alpha-cristobalite SiO2 (101) surface carrying 4.9 × 10¹⁴ single silanols/cm², band of the O-H stretch of OH bonded to Mo (one mode per cell) at the reacting site after the step O-MoCl3(OH)* + H2O → O-MoCl2(OH)2* + HCl (earlier: MoCl5 binds at O-H and loses Cl as HCl, then H2O replaces the grafted group's Cl with OH, releasing HCl), slab model with a cell area of 1.6 nm²
functional: DFT (PBEsol)
remark: the product may have lower forms
average length of the stretching bonds: 0.980 Å